{"compound": "a-SiO2 (4.1 OH/nm²)", "system": "(cyclopentadienyl)tris(dimethylamido)hafnium adsorbed on a full inhibitor layer of butanoic acid (bound by nPrCOOH + OH* → C4H7O2* + H2O; 3.4 per nm²), less one molecule per cell,, 1.45 nm² of surface per supercell", "method": "HSE06-D3(BJ)//r2SCAN+rVV10", "remark": "not checked against measurements; one patch of a glass that a learned potential made; the slab has a lower form", "ΔE_ads for the molecularly adsorbed state (negative = stable) [eV]": -1.20}